Simulation summary

* Cd-doped tetragonal (P42/nmc) Hf₀.₅Zr₀.₅O₂ with Cd on 9.38% of cation sites and compensating vacancies on 4.69% of O sites, stress-free, one quasi-random Zr15Hf14Cd3O61 cell: DFT-r2SCAN (remark: the same calculation in r2SCAN+rVV10 missed its lab check; the tetragonal cell is distorted, and is tetragonal only on average; the cell is held, and may deform if free) ⟨ε^S⟩, static relative permittivity 35.9, smallest principal component of the clamped static dielectric tensor 25.3, intermediate principal static κ at fixed strain 33.2, largest principal static relative permittivity ε^S 49.1
* non-crystalline In-Ga oxide of metal composition In:Ga = 1:1, O atom (bonded to 3 In and 1 Ga; to 2 In and 1 Ga without the defect; 3.92 Å from the defect) at an O vacancy (charge +2; the missing O was bonded to 2 In and 1 Ga; nearest metals In at 2.1 Å, In at 2.4 Å, Ga at 2.6 Å, Ga at 3.6 Å and In at 3.7 Å): DFT-r2SCAN (remark: such values missed their lab check; a learned potential made the glass; includes a lasting rearrangement of the glass) C_Q (e²qQ/h) of ¹⁷O -1.72 MHz, quadrupolar asymmetry parameter η_Q 0.84
* NiAs-type BiNi: PBEsol + Boltzmann transport (remark: the same calculation in r2SCAN missed its lab check) phonon-limited electrical resistivity along a at 373 K 10.7 uOhm cm, electron-phonon resistivity at 373 K along [001] 15.5 uOhm cm, ρ_ph,avg at 373 K (average over directions) 12.0 uOhm cm
* a-InGaZnO (In:Ga:Zn = 2:1:3), O atom (bonded to 1 In and 3 Zn at 1.93 to 2.11 Å), defect-free, quenched sample 2: LAK on r2SCAN geometries (remark: such values missed their lab check; a learned potential made the glass) C_Q (e²qQ/h) of ¹⁷O -2.83 MHz
* SiH₂Cl₂ on the mixed cobalt/silicon-terminated CoSi (100) surface: RPBE//rev-vdW-DF2 (remark: the same calculation in rev-vdW-DF2 missed its lab check on binding energies; some starts fell apart, so it may be short-lived) free energy of adsorption with harmonic vibrational contributions at 200 °C and 10 Pa 0.55 eV, free energy of adsorption with harmonic vibrational contributions at 300 °C and 10 Pa 0.81 eV, free energy of adsorption with harmonic vibrational contributions at 400 °C and 10 Pa 1.07 eV
* the aqueous cleavage of the Si-N bond of Si(OH)3-NHSi(OH)3 (a cluster model of silicon nitride) by OH⁻, 3 further explicit waters, etchant at 1 mol/L, associative path: PBE0-D3(BJ)/SMD//B3LYP-D4 (remark: this method missed its lab check; ωB97M-V's Si-N barriers are far below those from measured etch rates) Δ‡G at 25 °C (greatest increase from the reactants or any preceding local minimum) 51.6 kJ/mol, log10 of the per-bond transition state theory rate in s⁻¹ at 25 °C in 1 M etchant 3.8
* Si3Ge (P-4m2) with Ga on 12.5% of the Ge sites (1.5×10²¹ cm⁻³), ordered alloy, periodic array of neutral dopants, at the undoped r2SCAN lattice, no spin-orbit coupling: DFT-r2SCAN (remark: not checked against measurements) doped-to-undoped band velocity ratio at the Fermi surface, corrected for supercell band folding 1, Bloch character of the unfolded band at the Fermi energy 84 %, contribution of gallium orbitals to the band on the Fermi surface (FS) 9.3 %, band weight on replaced host atom (undoped, at FS) 4.2 %
* [Ru(H₂O)₆]³⁺ + NH₂OH ⇌ [Ru(NH₂OH)(H₂O)₅]³⁺ + H₂O in water, ligand, in any protonation state: hydroxylamine: PBE0-D3(BJ)/SMD//B3LYP-D4 with no outer waters (remark: the same calculation in ωB97M-V/SMD missed its lab check; the method's mean absolute error on like measurements is 8.8 log units) log10 K_assoc at T = 25 °C 11.4